{"compound": "AlLaF₆", "space_group": "Fm3̄m", "system": "ε_[110] = +2%, uniaxial", "method": "GGA-PBEsol", "strain energy [meV atom⁻¹]": 1.027, "σ (uniaxial, tension positive) [GPa]": 0.957}
{"compound": "Sn₆GeSi₅", "space_group": "P3m1", "system": "under biaxial strain of +1.5% in the (112̄0) plane, other dimensions fixed", "method": "r²SCAN", "strain energy [meV atom⁻¹]": 5.389, "mean in-plane normal stress in the tension-positive convention [GPa]": 2.122}